Simulation summary

formula, system, functional, remark, mean static permittivity, static permittivity normal to the film, static permittivity along a, static permittivity along b, static permittivity along c
perovskite-structured CaHfO3, "(001) film at +2% biaxial strain, space group P21/m, pseudocubic axes a ≤ b, single domain at 0 K and fixed strain", DFT-PBEsol, not checked against measurements, 43.5, 23.8, 36.5, 70.3, 23.7